Computed values

Formula & Case & Theory & Remark & Result \\
\hline
an antiparallel bilayer of GaSe-type AlTe in AbbA BaaB stacking & sites lettered from the bottom, anions in capitals & rev-vdW-DF2 with spin-orbit coupling & not checked against measurements & E$_{VBM}$ relative to the top-surface vacuum level, at k = Γ + 0.08(K − Γ) -5.153 eV; contribution of layer 1 from the bottom to the valence band maximum 50 %; contribution of layer 2 from the bottom to the valence band maximum 50 %; E$_{C}$(K) − E$_{vac}$,top -3.838 eV; fraction of the CBM state localized on layer 1 from the bottom 50 %; fraction of the CBM state localized on layer 2 from the bottom 50 % \\
SnSSe (S-Sn-Se from the bottom) on ZrSe$_{2}$ bilayer in AbC BcA stacking & site order bottom to top, uppercase = anion, coherently strained layers & r²SCAN+rVV10 & not checked against measurements & VBM at Γ relative to the vacuum level above -5.702 eV; contribution of layer 1 from the bottom to the valence band maximum 100 %; contribution of layer 2 from the bottom to the valence band maximum 0.00 %; E$_{CBM}$ at M w.r.t. the vacuum above the top surface -5.184 eV; fraction of the CBM state localized on layer 1 from the bottom 23 %; fraction of the CBM state localized on layer 2 from the bottom 77 % \\
single-layer TaOF$_{2}$ with the NbOI$_{2}$-type structure & relaxed from a polar start & r2SCAN & not checked against measurements; it has no polar well & energy of the valence band top measured from the vacuum level above -5.952 eV; CBM vs. vacuum (top surface) -5.301 eV \\